Calculated properties

Calculations on MoTe6O6F30 (space group P-1, #2) with HSE06 yield a calculated smallest direct gap of 4.31 eV.
Calculations on the (0001) surface of Pa2AlC (space group P63/mmc) with r²SCAN yield a surface energy of 1.05 J m⁻².
With r2SCAN+rVV10, we obtain for NbIn7Sb8 (space group F-43m, #216) a shear modulus μ of 20 GPa and an E of 53 GPa.
Calculations on SbAsSeS2 (space group P2_1/c, #14) (scheme: MBD-FI, parts: layers) with HSE06 without dispersion (on r2SCAN+D4's structures) yield an exfoliation energy per unit area from dispersion-uncorrected HSE06 of 0.9 meV/Å².
Calculations on PbAlSbO6 (space group P312, #149) with r2SCAN+rVV10 yield an E_f of -1.67 eV per atom.
Calculations on Mg4InPTe4 (space group P21) with HSE06 yield an E_f of -0.86 eV per atom.
Calculations on KLu2CuSe4 (space group Cmcm, #63) with HSE06 yield a calculated smallest direct gap of 2.01 eV and a calculated fundamental gap including spin–orbit effects of 1.71 eV.
With rev-vdW-DF2, we obtain for RhBi3 (space group Pnma, #62) a volume of 27.3 A^3/atom.